First-principles data

With GGA-PBEsol, we obtain for the point defect v_Si (q = 0) in Ge5Si [C2] (48-site supercell, μ_Si at the Si-rich limit) a defect formation energy of 1.81 eV.

With HSE, we obtain for a neutral Rh-on-Y antisite in YSc2Rh3 [P4/mmm] (24-atom cell, from the pure elements) (remark: doubtful: it includes the strain energy of another functional's geometry) a defect formation energy of 2.00 eV.

Calculations on a neutral S-on-Se antisite (site 1 of 9) in Ta4MoSSe9 [R3m] (45-atom cell, from the pure elements) with rVV10 yield a defect formation energy of -0.61 eV.

Calculations on the point defect O_i (q = 0) in ordered Hf0.2Zr0.8C [C2/m] (pure-element reservoirs, 30-atom supercell) with GGA-PBEsol yield a defect formation energy of 0.54 eV.

Calculations on the point defect v_Sn (q = 0) (site 2 of 4) in ordered Sn0.25Ge0.6875Si0.0625 [P3m1] (pure-element reservoirs, 48-atom supercell) with GGA-PBEsol yield a defect formation energy of -0.45 eV.

Calculations on the point defect v_W (q = 0) (site 6 of 6) in ordered Hf0.5Ti0.5W7 [Cmmm] (pure-element reservoirs, 32-atom supercell) with r²SCAN+SOC (remark: doubtful: it includes the strain energy of another functional's geometry) yield a defect formation energy of 3.63 eV.

Calculations on the point defect v_Ba (q = 0) in BaZnIn3 [I4mm] (pure-element reservoirs, 25-atom supercell) with GGA-PBEsol yield a defect formation energy of 3.25 eV.

With r²SCAN+rVV10, we obtain for the point defect Sb_i (q = 0) in GeSb2Se4 [R3m] (pure-element reservoirs, 28-atom supercell) (remark: doubtful: it includes the strain energy of another functional's geometry) a defect formation energy of 2.71 eV.

Calculations on a neutral N interstitial in BaRh6Ge4 [P-6m2] (33-atom cell, from the pure elements) with SOGGA (remark: doubtful: it includes the strain energy of another functional's geometry) yield a defect formation energy of 1.63 eV.

Calculations on a neutral Sb-on-Sc antisite (11-fold site) in Sc6IrSb2 [P31m] (27-atom cell, from the pure elements) with GGA-PBEsol yield a defect formation energy of 0.72 eV.

Calculations on a neutral Sn vacancy in L12 Ni3Sn [Pm-3m] (32-atom cell, Sn-rich) with PET-OMat-S (machine-learned potential) yield a defect formation energy of 3.25 eV.

With SG4, we obtain for the point defect v_Ga (q = 0) (site 3 of 3) in Y2PtGa8 [P4/mmm] (pure-element reservoirs, 33-atom supercell) (remark: doubtful: it includes the strain energy of another functional's geometry) a defect formation energy of 1.06 eV.

Calculations on the point defect v_Pb (q = 0) (site 1 of 4) in Pb6CdSnS8 [P2/m] (pure-element reservoirs, 32-atom supercell) with GGA-PBEsol yield a defect formation energy of 1.39 eV.

With SevenNet-0 (machine-learned potential), we obtain for the point defect H_i (q = 0) in Ca2RuZn3 [R-3m] (pure-element reservoirs, 24-atom supercell) a defect formation energy of -0.75 eV.

With DFT-LDA, we obtain for the point defect v_Te (q = 0) (site 1 of 5) in Sb6STe8 [Cm] (pure-element reservoirs, 30-atom supercell) a defect formation energy of 1.50 eV.

With r²SCAN, we obtain for the point defect v_Rh (q = 0) in SrRhSn [P4/nmm] (pure-element reservoirs, 24-atom supercell) a defect formation energy of 1.02 eV.